{"compound": "BaMn2O4(O2)2", "space_group": "Fddd, no. 70", "method": "r2SCAN meta-GGA", "largest spin moment within a sphere [μB]": 2.22}
{"compound": "Y2Co4GaGe3", "space_group": "P-4m2, no. 115", "method": "r2SCAN meta-GGA", "shear modulus [GPa]": 49.8, "Young's modulus [GPa]": 131, "Poisson ratio": 0.31, "density [g/cm³]": 7.37, "hydrostatic bulk modulus [GPa]": 115, "universal anisotropy index": 0.35}